First-principles data

GaAlN2(0 1 0) in #8, 7.9 Å thick film / revPBE+D3 (remark: doubtful: it includes the strain energy of another functional's geometry) / γ_surf 2.4 J/m^2
FeCo2NiB2(1 1 0) in #42, 3.6 Å thick film / PET-OMat-S (machine-learned potential) / γ_surf 2.3 J/m^2
Ga5NP3As in Imm2, (100) surface, 5.6 Å film / LDA (remark: doubtful: it includes the strain energy of another functional's geometry) / γ_surf 1.0 J/m^2
CaHfIrZn in F-43m, (110) surface, 9.4 Å film / PET-MAD-S 1.6 (machine-learned potential) / γ_surf 0.8 J/m^2
KNaF2 in R-3m, (11-20) surface, 8.7 Å film / LDA (remark: doubtful: it includes the strain energy of another functional's geometry) / γ_surf 0.6 J/m^2
B2 CoAl in Pm-3m, (110) surface, 12.0 Å film / revPBE (remark: doubtful: it includes the strain energy of another functional's geometry) / γ_surf 2.0 J/m^2
GaAlP2 in R3m, (11-20) surface, 3.9 Å film / PBE (remark: doubtful: it includes the strain energy of another functional's geometry) / γ_surf 0.7 J/m^2
zinc-blende AlAs in F-43m, (110) surface, 14.1 Å film / PET-OMAD-S (machine-learned potential) / γ_surf 0.8 J/m^2
HfNi2Si2(1 0 0) in #139, 5.6 Å thick film / PET-OMAD-S (machine-learned potential) / γ_surf 2.3 J/m^2
chalcopyrite CdGeAs2 in I-42d, (110) surface, 8.4 Å film / LDA (remark: doubtful: it includes the strain energy of another functional's geometry) / γ_surf 0.7 J/m^2
ZrNiSi2 in Pmn21, (100) surface, 5.8 Å film / PBEsol / γ_surf 1.7 J/m^2
rocksalt HfN(0 0 1) in #225, 11.2 Å thick film / MACE-MPA-0 (machine-learned potential) / γ_surf 1.4 J/m^2
W3Re(0 1 0) in #71, 6.6 Å thick film / r2SCAN / γ_surf 3.4 J/m^2
Cu in Fm-3m, (001) surface, 7.1 Å film / LDA / γ_surf 2.0 J/m^2; vs measured: Cu (fcc, Fm-3m): mean surface energy 1.75 J/m²
rutile SnO2(0 0 1), 6.5 Å thick film / PBE / γ_surf 1.6 J/m^2
hcp Pt(10-10) in #194, 12.0 Å thick film / PET-MAD-S 1.6 (machine-learned potential) / γ_surf 1.1 J/m^2; vs measured: Pt (Fm-3m): mean surface energy 2.28 J/m² (at the melting point)
TiWTe8(1 1 0) in #89, 9.1 Å thick film / SevenNet-0 (machine-learned potential) / γ_surf 0.0 J/m^2
ScAl3N4(11-20) in #156, 4.8 Å thick film / SevenNet-0+D3(BJ) (machine-learned potential) / γ_surf 2.1 J/m^2
CaFCl(11-20) in #194, 7.9 Å thick film / r2SCAN+rVV10 / γ_surf 0.7 J/m^2
WMoC(0 0 1) in #14, 6.0 Å thick film / PET-MAD-S 1.6 (machine-learned potential) / γ_surf 3.3 J/m^2
Si2CGe(1 0 0) in #31, 4.9 Å thick film / PET-MAD-S 1.6 (machine-learned potential) / γ_surf 1.0 J/m^2
Al2PAs(11-20) in #156, 7.9 Å thick film / PBE / γ_surf 0.7 J/m^2
L10 NiPt(1 1 0), 7.6 Å thick film / EAM (force field) / γ_surf 2.5 J/m^2
beta-Ga2O3 in C2/m, (100) surface, 6.0 Å film / PBEsol / γ_surf 0.6 J/m^2